Calculated properties

compound & space group & system & theory & remark & result \\
\hline
GaBAs2 & P-4m2 & - & GGA-PBEsol & doubtful & mean clamped-ion dielectric constant 13.32; directionally averaged long-wavelength refractive index 3.650 \\
ordered Sc₀.₅Ga₀.₅N & R-3m & +2% biaxial strain in the (0001) plane, other dimensions held & GGA-PBE & - & calculated E_g 1.47 eV \\